r²SCAN run on Ag₃Sn₄ (C2/m) finished: density of states within about 0.2 eV of the Fermi level = 0.364 states/eV per atom
HSE run on ordered Hg₀.₇₅Zn₀.₂₅Te (I4̄2m), substitutional Cd impurity at the Hg site (site 1 of 2), 1 in 12 (remark: doubtful: it includes the strain energy of another functional's geometry) finished: substitution energy = -0.64 eV
HSE06+D3(BJ) run on Hf₂PtS₆ (P3̄m1), substitutional As impurity at the S site (site 3 of 3), 1 in 24 finished: calculated gap between filled and empty levels = 0.000 eV
TASK run on AsOF (Cc), substitutional Ni impurity at the As site, 1 in 12 finished: net spin moment of the cell = 2.994 μB, largest spin moment on one atom = 2.024 μB